Calculated properties

Within r2SCAN+rVV10, a (001) slab of cesium telluride (Cs2Te) (space group Pnma) (remark: edges about 0.7 eV deeper on a face of like energy) is found to have a depth of the conduction band minimum below the vacuum level in semilocal DFT of 0.65 eV and a depth of the valence band maximum below the vacuum level in semilocal DFT of 3.01 eV. Measurements on Cs2Te (Pnma) find an electron affinity of 0.2 eV and an ionisation energy of 3.5 eV (photoemission threshold).

Ag2CdSnS4 (space group Pm) was studied in r2SCAN+rVV10, where its volumetric mass density equals 4.90 g/cm³, its ΔE vs. competing phases equals 74 meV/atom and its E_coh equals 3.30 eV atom⁻¹. As measured, Ag2CdSnS4 (orthorhombic, Cmc21) has a density of 4.9521 g/cm³ (X-ray density).

Within r2SCAN+U, Na3Sc2V3O12 garnet is found to have a net spin moment of 0.0 μ_B/atom.

V2Re (space group I4/mmm) was studied in BEEF-vdW, where its computed energy band gap equals 0.0 eV.

BiSbS3 (space group P2_13) was studied in r2SCAN+rVV10, where its atomic volume equals 27 Å^3/atom.

Within r2SCAN, Pd12Cu6Al (space group R-3) is found to have a G of 50 GPa and a modulus of elasticity in tension of 136 GPa.

V2WCo3GaGe2 (space group Imm2) was studied in r2SCAN, where its compression modulus equals 199 GPa.

Within r2SCAN, a (031)-oriented BiAsO3 surface (space group Pna2_1) (remark: may be polar) is found to have a γ_surf of 0.5 J m-2.

Within r2SCAN, chalcopyrite magnesium germanium phosphide is found to have a clamped-ion permittivity ε∞ computed with the r2SCAN functional of 8.39.

Within r2SCAN+rVV10, LaMoB4 (space group Cmmm) is found to have a compression modulus of 194 GPa.

AlO(OH) (space group Pmn21) was studied in r2SCAN, where its formation enthalpy equals -2.5 eV atom⁻¹. In the lab, AlO(OH) (phase not stated) shows a formation enthalpy of -2.5531 eV/atom (298 K).

Within r2SCAN, ThSiN (space group R-3m) is found to have a net spin moment of 0.0 μ_B/atom.